At the r²SCAN+rVV10 level, the etch step *Sr + *OH + HI(g) → *Sr-I + H2O(g) (HI turning OH into H2O, with its I going to Sr) on hydroxylated tetragonal SrTiO3(001), SrO-ended, with 3.3 OH that bridge two Sr and 3.3 lattice OH per nm² (1.21 nm² surface cell) (remark: the surface is metastable, as it has a lower form) shows a new strontium–iodine bond length in the product of 3.43 angstrom.